{"formula": "bare Ru(0001) vs. a-SiO2 (4.1 OH/nm²)", "case": "initial uptake of RuO4 after the inhibitor iodoethane (100 Pa; a layer with a one-molecule gap in each cell wherever it stays), gas-phase precursor at a pressure of 10 Pa", "xc": "transition-state theory on r2SCAN+rVV10 (no better than guessing on published processes)", "remark": "this method missed its lab check on sticking probabilities; first steps on ideal surfaces, not a film's selectivity; one patch of a glass that a learned potential made; the limits are for a further step that takes 1 s or no time; the slab has a lower form; this approach missed its lab check on selectivity; uptake on Ru(0001) may be too high", "lower limit of log10 of the uptake rate on Ru(0001) over that on SiO2 (150 °C)": 11.3, "lower limit of log10 of the uptake rate on Ru(0001) over that on SiO2 (250 °C)": 10.0, "lower limit of log10 of the uptake rate on Ru(0001) over that on SiO2 (350 °C)": 9.1, "upper limit of log10 of the uptake rate on Ru(0001) over that on SiO2 (150 °C)": 23.4, "upper limit of log10 of the uptake rate on Ru(0001) over that on SiO2 (250 °C)": 22.0, "upper limit of log10 of the uptake rate on Ru(0001) over that on SiO2 (350 °C)": 21.1}